Task: estimate the rev-vdW-DF2 result for the band of the skeletal bend at CH bonded to two C and Ru (mixed with the bend of CH bonded to two C and Ru; skeletal bend at Ru bonded to five C and two O; the higher in wavenumber of 2 such; one mode per cell) at the reacting site after the step O-H* + RuCp2 → O-Ru(C5H5)* + CpH on Q³ α-cristobalite SiO2(101) surface (4.9 SiOH nm⁻²) (in-plane cell area of 1.6 nm²) (remark: such values missed their lab check in r2SCAN+rVV10; the product may have lower forms).
Answer: harmonic vibrational frequency 799 cm⁻¹

Q: What does rev-vdW-DF2 give for the band of the Si-H stretch of SiH bonded to three Si (2 modes per cell) at the reacting site before the step AsH3(g) → AsH2* + H* (at two bonded surface atoms (bare Si and bare Si)) on H/Si(110) (H-capped everywhere but the reacting site) (in-plane cell area of 1.3 nm²)?
A: The mean harmonic wavenumber weighted by IR intensity is 2066 cm⁻¹.